Simulation summary

KNaTeO4 [Pmc21] was studied in DFT-HSE06, where its theoretical band gap equals 3.50 eV. orthorhombic LiBiO$_{2}$ [#62] was studied in r²SCAN+D4, where its magnetization M equals 0.00 μB/atom. Within DFT-r2SCAN, tetragonal NbBeSi [#129] is found to have a mass per unit volume of 5.52 g/cm³, a decomposition energy (negative if stable) of 109 meV per atom, a crystal binding energy relative to isolated atoms of 5.35 eV per atom and a density of states at the Fermi level of 0.43 per eV per atom. tetragonal Na$_{2}$CaTeI$_{2}$ [#139] was studied in r²SCAN+rVV10, where its cell volume per atom equals 32.3 Å³ per atom. cubic ordered Mg$_{0.75}$Zn$_{0.25}$O [#221] was studied in DFT-HSE06, where its theoretical band gap equals 4.21 eV. orthorhombic K$_{2}$NaAlAs$_{2}$ [#72] was studied in a fit to the RPA's screening (on r²SCAN's bands), where its reciprocal screening length equals 1.11 Å⁻¹. Within r²SCAN+U, rhombohedral Tl$_{2}$NiMnO$_{6}$ [#148] is found to have an electron DOS mass of 0.22 m_e, a minimum interband spacing to the next-higher band over near-edge electron states of 1.31 eV, a lightest principal electron mass of 0.33 m_e, a largest principal value of the conduction-band effective mass tensor of 0.38 m_e, a splitting between the lowest and next conduction bands at the conduction band minimum of 1.40 eV and a hole DOS mass of 2.59 m_e. BaPdH3 [Pm-3m] was studied in DFT-r2SCAN, where its E$_{form}$ equals -0.54 eV per atom. Within r²SCAN, with a core hole, tetragonal LaNi$_{2}$Sb$_{2}$ [#129] (element: Ni) is found to have a site-averaged nickel 2p3/2 XPS binding energy calculated with a core hole of 852.33 eV and a range of Ni 2p3/2 core-level binding energies across sites of 0.46 eV. Within DFT-r2SCAN, trigonal LiAcSbH [#156] is found to have an ε(0) of 19.2. Within r²SCAN+rVV10, Cr2Se2ICl [Pmm2] is found to have a m$_{e}$* of 0.60 m_e. Within optB86b-vdW, Bi2InAlSe5 [P3m1] is found to have an E$_{form}$ of -0.45 eV per atom. CaBeB2O5 [C2] was studied in r²SCAN+rVV10, where its E$_{form}$ equals -2.90 eV per atom. tetragonal KSrPd$_{2}$H$_{4}$ [#123] was studied in DFT-r2SCAN, where its cell volume per atom equals 14.1 Å³ per atom. Within r²SCAN+rVV10, LiBe2(BO3)F2 [R32] is found to have a wavenumber of the lowest optical phonon at the Γ point of -80 cm⁻¹ and a highest zone-centre phonon wavenumber with the longitudinal-optical (LO) correction of 1411 cm⁻¹. LaZnGeH [P3m1] was studied in DFT-r2SCAN, where its E$_{form}$ equals -0.77 eV per atom.